triclinic CsSb2S4 [P-1] was studied in ensemble Monte Carlo (on r²SCAN's valleys corrected by HSE06), where its drift velocity of electrons at 20 kV/cm equals 0.077 10⁷ cm/s.